Compound & Space group & Case & Method & Result & experiment \\
\hline
SnGe4Te5 & Cm & +2% uniaxial strain along [100], other dimensions held & DFT (LDA) & theoretical smallest direct gap 0.390 eV & - \\
ordered HgTe$_{0.375}$Se$_{0.625}$ & Cm & - & DFT-HSE06 & theoretical smallest direct gap 0.431 eV; hole effective mass (harmonic mean over directions) 0.229 mₑ & - \\
CsTlF2 & Amm2 & on the lattice of RbTlF2 & DFT-HSE06 & theoretical smallest direct gap 4.175 eV & - \\
PdSBr & C2/m & (001) in-plane biaxial strain of +3% & evGW@r2SCAN & theoretical smallest direct gap 2.383 eV & - \\
Sr6N2BiAs & Fm-3m & - & DFT-PBEsol & theoretical smallest direct gap 0.266 eV & - \\
tin(IV) sulfide (SnS$_{2}$) & P$\bar{6}$m2 & - & r2SCANh & theoretical smallest direct gap 1.401 eV; median optical transition energy 6.332 eV & SnS2 (CdI2 type (C6), P-3m1): smallest direct gap 2.88 eV (direct transition, optical absorption) \\
alpha-Bi2SeO5 & Aem2 & - & r2SCANh & theoretical smallest direct gap 4.047 eV & - \\
Bi2TeO6 & Aea2 & +1.5% biaxial strain in the (001) plane, other dimensions held & DFT-HSE06 & theoretical smallest direct gap 2.639 eV & - \\
YWN$_{3}$ & C2/c & pressurized to 5 GPa & DFT-PBEsol & theoretical smallest direct gap 2.341 eV & - \\
Ag2ClI & P3m1 & - & DFT-r2SCAN & theoretical smallest direct gap 1.368 eV & - \\
2H-cuprous aluminate & P6$_{3}$/mmc & uniaxial strain ∥ [11$\bar{2}$0]: +2.4%, transverse dimensions constant & DFT-HSE06 & theoretical smallest direct gap 3.996 eV; elastic strain energy 5.050 meV atom⁻¹; σ (uniaxial, tension positive) 6.803 GPa & - \\
Ba$_{4}$Ta$_{2}$O$_{9}$ & P6$_{3}$/m & uniaxially strained by +1.2% along [1$\bar{1}$00] & LC-ωPBE & theoretical smallest direct gap 11.06 eV & - \\